Calculated properties

Nb (niobium metal) (Fddd) | HISS (remark: without LO-TO splitting) | highest phonon wavenumber at q = 0 (without LO–TO splitting): 225 cm-1
Cu2CdGeTe4 (I-42m), +0.8% uniaxial strain along [001] | PET-OMat-S+D3(BJ) (machine-learned potential) (remark: without LO-TO splitting) | highest phonon wavenumber at q = 0 (without LO–TO splitting): 228 cm-1
SrPtSn<sub>2</sub>Si (I4mm) | GGA-PBEsol | bulk elastic modulus: 80 GPa
Pt2PdGa (Fmmm) | GGA-PBEsol | resistivity ρ at 300 K: 21.8 uOhm cm
NbRu<sub>3</sub>Si<sub>2</sub> (P4/mmm) | GGA-PBEsol | V/N: 13.3 A^3/atom
Cu<sub>2</sub>Si (P-62m) | GGA-PBEsol | formation energy: -0.05 eV per atom
Ag<sub>3</sub>Zn<sub>5</sub> (Cmmm) | r2SCAN+SOC | mean density of states in a window of roughly ±0.2 eV centred on E<sub>F</sub>: 0.242 states/eV per atom
SiSe<sub>2</sub> (silicon(IV) selenide) (I-42d), +3.6% (001) biaxial strain | HSE | computed lowest direct band-gap energy E<sub>dir</sub>: 3.603 eV
Mg<sub>3</sub>Au<sub>2</sub>In (P4/mmm) | MACE-MPA-0 (machine-learned potential) | modulus of rigidity (Hill average): 20.66 GPa | Young's modulus (Voigt–Reuss–Hill average): 55.01 GPa | elastic constant C<sub>11</sub>: 73.90 GPa | elastic constant C<sub>12</sub>: 47.98 GPa | elastic constant C<sub>13</sub>: 46.46 GPa | elastic constant C<sub>33</sub>: 62.29 GPa
B3P2Sb (Imm2), at 4 GPa | r²SCAN | V/N: 13.2 A^3/atom
SnZnSe<sub>2</sub> (P6<sub>3</sub>mc) | SCAN+rVV10 | V/N: 26.2 A^3/atom
Ti<sub>2</sub>WMoS<sub>2</sub>Se<sub>6</sub> (Pmm2), +1% (010) biaxial strain | rVV10 | mean density of states in a window of roughly ±0.4 eV centred on E<sub>F</sub>: 0.591 states/eV per atom | ΔE vs. the undeformed cell: 2.255 meV atom⁻¹ | direction-averaged in-plane stress σ<sub>ip</sub> (positive for tension): 1.679 GPa
Hf2VC2 (R-3m) | r²SCAN | V/N: 13.2 A^3/atom
RbVI<sub>6</sub> (C2/m) | GGA-PBEsol | total magnetic moment per atom: 0.11 μ_B/atom
Cd<sub>3</sub>Hg<sub>2</sub>ZnS<sub>6</sub> (P3m1) | HSE (remark: without LO-TO splitting) | highest phonon wavenumber at q = 0 (without LO–TO splitting): 321 cm-1
AsPO<sub>4</sub> (Cmcm) | r2SCAN+rVV10 | formation energy: -1.82 eV per atom